First-principles data

## Ge(100) with an ErSb overlayer
r2SCAN results
interfacial energy per unit area (γ<sub>int</sub>): 0.84 J m-2

## Ti<sub>6</sub>O(0001) (P-31c)/SnS<sub>2</sub>(0001) (P-3m1) interface
r2SCAN+rVV10 results
remark: this method failed a lab check: work of separation
interfacial work of separation: 3.97 J m-2